Calculated properties

Task: estimate the r²SCAN result for PbSiS3 [Cmce].
Answer: magnetic moment 0.00 μB per atom

Task: estimate the r²SCAN result for B3CN3 [R3m].
Answer: magnetic moment 0.00 μB per atom

Q: What does r²SCAN give for LuAcWO6 [P21/m]?
A: The magnetic moment is 0.00 μB per atom.

Q: What does r²SCAN give for Be(BF4)F [P-62c]?
A: The magnetic moment is 0.00 μB per atom.

Task: estimate the r²SCAN result for BPO4 [P-43n].
Answer: magnetic moment 0.00 μB per atom

Q: What does r²SCAN give for FeCoNi2Al4 [P4/mmm]?
A: The magnetic moment is 0.00 μB per atom.

Q: What does GGA-PBEsol give for KMnO2 [Pmn2_1]?
A: The magnetic moment is 0.00 μB per atom.

Q: What does r2SCAN+D4 give for HgSi2H6 [P21/c]?
A: The magnetic moment is 0.00 μB per atom.

Task: estimate the r²SCAN result for rhombohedral AgBiSe2 [R-3m].
Answer: magnetic moment 0.00 μB per atom

Q: What does r²SCAN give for TlBa2BiTe4 [C2/m]?
A: The magnetic moment is 0.00 μB per atom.

Q: What does GGA-PBE give for Cs2Al2S3I2 [P-43m]?
A: The magnetic moment is 0.00 μB per atom.

Q: What does GGA-PBE give for Zn3Ga2Te2O12 [C2]?
A: The magnetic moment is 0.00 μB per atom.

Q: What does HSE06+D3 give for As2Se2S [Cc]?
A: The magnetic moment is 0.00 μB per atom.

Task: estimate the GGA-PBE result for Cs5GdO4 [R3].
Answer: magnetic moment 0.70 μB per atom

Task: estimate the PBE0 result for cubic perovskite CsYbF3 [Pm-3m].
Answer: magnetic moment 0.00 μB per atom

Q: What does r2SCAN+rVV10 give for LaAgCd2Te4 [P3m1]?
A: The magnetic moment is 0.00 μB per atom.

Q: What does r²SCAN give for LaCu4P3 [P4/nmm]?
A: The magnetic moment is 0.00 μB per atom.

Q: What does r2SCAN+rVV10 give for CdTe2 [P-421m]?
A: The magnetic moment is 0.00 μB per atom.

Task: estimate the r²SCAN result for ZrCoB4 [Cmmm].
Answer: magnetic moment 0.00 μB per atom

Q: What does r2SCAN+U give for CrCl [P2/c]?
A: The magnetic moment is 0.00 μB per atom.

Task: estimate the r2SCAN+rVV10 result for U2ONS2 [P-4m2].
Answer: magnetic moment 0.50 μB per atom

Task: estimate the r2SCAN+rVV10 result for Rb2CeCl6 [P-3m1].
Answer: magnetic moment 0.00 μB per atom

Task: estimate the r²SCAN result for Yb3Ag4 [R-3].
Answer: magnetic moment 0.00 μB per atom

Q: What does GGA-PBE give for Yb2ScTaO6 [P2_1/c]?
A: The magnetic moment is 0.00 μB per atom.

Q: What does GGA-PBE give for Li2CuSiO4 [I-42m]?
A: The magnetic moment is 0.00 μB per atom.

Q: What does r²SCAN give for Hg2OI [C2/c]?
A: The magnetic moment is 0.00 μB per atom.

Task: estimate the r²SCAN result for Li7NiN2 [R-3m].
Answer: magnetic moment 0.00 μB per atom

Task: estimate the r2SCAN+rVV10 result for Rb2LiIrBr6 [Fm-3m].
Answer: magnetic moment 0.00 μB per atom

Q: What does HSE give for SrHfBiN [P4/nmm]?
A: The magnetic moment is 0.00 μB per atom.

Task: estimate the r²SCAN result for cubic perovskite RbVF3.
Answer: magnetic moment 0.00 μB per atom

Task: estimate the r²SCAN result for Ce2EuO4 [Fd-3m].
Answer: magnetic moment 1.29 μB per atom

Q: What does r²SCAN give for MoKrCl3 [P6_3/mmc]?
A: The magnetic moment is 0.00 μB per atom.